InSc4N5 (I4/m), V_N (q = 0), N-rich conditions
functional: r2SCAN meta-GGA
formation energy: 2.6 eV

Pd17La2Sr5 (Cmm2), V_Pd (q = 0), Pd-rich conditions
functional: r2SCAN meta-GGA
formation energy: 0.2 eV

AgSmTe2 (Pnma), V_Te (q = 0), Te-rich conditions
functional: r2SCAN+rVV10
formation energy: 2.3 eV

PtNiTa (Pmmn), V_Ni (q = 0), Ni-rich conditions
functional: r2SCAN meta-GGA
formation energy: 1.9 eV

Y3N2F3 (R-3m), V_N (q = 0), N-rich conditions
functional: r2SCAN meta-GGA
formation energy: 4.3 eV

Hg2AgZr5 (I4/mmm), V_Hg (q = 0), Hg-rich conditions
functional: r2SCAN meta-GGA
formation energy: 3.0 eV

Rh3NiO8 (Fmmm), V_O (q = 0), O-rich conditions
functional: r2SCAN+U
formation energy: 0.6 eV

Y3Ga3Ti2O12 (Ia-3d), neutral Ga vacancy, Ga-rich
functional: r2SCAN meta-GGA
formation energy: -0.9 eV

CsAgHfTe3 (Cmcm), neutral Ag vacancy, Ag-rich
functional: r2SCAN+rVV10
formation energy: 0.0 eV

Nb3Ta5C4 (P3m1), V_C (q = 0), C-rich conditions
functional: r2SCAN meta-GGA
formation energy: 3.4 eV

Hf3GeN (Cmcm), V_N (q = 0), N-rich conditions
functional: r2SCAN meta-GGA
formation energy: 4.4 eV

K2BiPaO6 (P4/mmm), neutral O vacancy, O-rich
functional: r2SCAN meta-GGA
formation energy: 1.6 eV